* reaction SiCl2(PH3)(g) + e⁻ → SiCl(PH3)⁻(g) + Cl(g): CCSD(T)//ωB97X-D3(BJ) (remark: not checked against measurements; a ground state's spin is unsure) thermochemical threshold Eth(0 K) 3.21 eV
* MnCl + Cl⁻ channel of DEA to gaseous MnCl2: B2GP-PLYP-D3(BJ)//ωB97X-D3(BJ) (remark: not checked against measurements) thermochemical threshold Eth(0 K) 0.97 eV
* reaction PbI4(g) + e⁻ → PbI3⁻(g) + I(g): B2GP-PLYP-D3(BJ)//ωB97X-D3(BJ) (remark: not checked against measurements) thermochemical threshold Eth(0 K) -2.68 eV
* reaction CFClI(g) + e⁻ → CClI⁻(g) + F(g): r2SCAN-D4//ωB97X-D3(BJ) (remark: not checked against measurements) thermochemical threshold Eth(0 K) 2.32 eV
* gas-phase dissociative ionization e⁻ + GeH2(NMe3) → GeH2⁺ (as loosely held pieces) + NMe3 + 2 e⁻: CCSD(T)//ωB97X-D3(BJ) (remark: not checked against measurements) thermochemical threshold Eth(0 K) 10.13 eV
* the gas-phase ion-pair formation e⁻ + SiH3Et → SiH3⁻ + C2H5⁺ + e⁻: ωB97M-V//ωB97X-D3(BJ) (remark: not checked against measurements) thermochemical threshold Eth(0 K) 10.17 eV
* gas-phase ion-pair formation e⁻ + SiMe2F → SiMeF⁺ + CH3⁻ + e⁻: ωB97M-V//ωB97X-D3(BJ) (remark: not checked against measurements) thermochemical threshold Eth(0 K) 10.96 eV
* the gas-phase ion-pair formation e⁻ + LaH2(NH2) → LaH(NH2)⁺ + H⁻ + e⁻: CCSD(T)//ωB97X-D3(BJ) (remark: not checked against measurements) thermochemical threshold Eth(0 K) 7.38 eV